Calculated properties

reconstructed α-cristobalite SiO2(101) bearing NH2, after adsorption of 0.6 HF/nm², 1.63 nm² cell; r2SCAN+rVV10 (remark: from a provisional projection; the surface is metastable, as it has a lower form); average H–N ICOHP of added H bonded to 1 N -8.78 eV; average covalent bond order ICOBI between H and N for newly added H bonded to 1 N 0.91
AlN(0001) with 0.75 ML F (relative to top-layer Al) and 6.0 HF nm⁻² adsorbed, 1.00 nm² cell; r2SCAN+rVV10 (remark: a rebuilt layer, which a real surface needn't reach; from a provisional projection; the polar slab has an unscreened field); average H–N ICOHP of added H bonded to 1 N -8.99 eV; average covalent bond order ICOBI between H and N for newly added H bonded to 1 N 0.84